Calculated properties

Within ωB97X-D3(BJ), an intermediate in the gas-phase exchange of ligands between CoCl<sub>2</sub> and Al(C<sub>2</sub>H<sub>5</sub>)<sub>3</sub> to give Co(C<sub>2</sub>H<sub>5</sub>)Cl and Al(C<sub>2</sub>H<sub>5</sub>)<sub>2</sub>Cl (quartet, with both the old and the new bonds) is found to have a scissile Co–Cl bond distance of 2.41 Å, a bond order (Mayer) of the Co–Cl bond broken on going from reactants to products of 0.47, a scissile Al–C bond distance of 2.05 Å, a bond order (Mayer) of the Al–C bond broken on going from reactants to products of 0.72, a Co–C distance (bond formed in the reaction) of 2.27 Å and a MBO of the Co–C bond that forms in the reaction of 0.41. the ligand-exchange pathway from CoCl<sub>2</sub> + SiH(CH<sub>3</sub>)<sub>3</sub> to CoHCl + SiCl(CH<sub>3</sub>)<sub>3</sub> in the gas phase was studied in ωB97X-D3(BJ), where its reacting Co-Cl bond length in reactant 1 equals 2.09 Å, its first-reactant Mayer bond order for the Co–Cl bond that undergoes reaction equals 1.13, its Hirshfeld charge q_Co in reactant 1 equals 0.44 e, its Si–H bond length (reacting bond, second reactant) equals 1.49 Å, its Mayer's bond order for the reacting silicon-hydrogen bond in the second-listed reactant equals 0.94 and its Hirshfeld atomic charge q(Si) in the second reactant equals 0.36 e. the pre-reactive complex of the gas-phase protonolysis reaction CoCl<sub>2</sub> + (CH<sub>3</sub>)<sub>3</sub>CNH<sub>2</sub> -> Co((CH<sub>3</sub>)<sub>3</sub>CNH)Cl + HCl (quartet) was studied in ωB97X-D3(BJ), where its scissile Co–Cl bond distance equals 2.18 Å, its bond order (Mayer) of the Co–Cl bond broken on going from reactants to products equals 0.90, its scissile H–N bond distance equals 1.02 Å, its bond order (Mayer) of the H–N bond broken on going from reactants to products equals 0.95, its Co–N distance (bond formed in the reaction) equals 2.07 Å and its MBO of the Co–N bond that forms in the reaction equals 0.45.